Simulation summary

[r²SCAN] Zn2NF (Pna21): refractive indices for light polarised (along a) = 1.850, refractive indices for light polarised (along b) = 1.807, refractive indices for light polarised (along c) = 1.860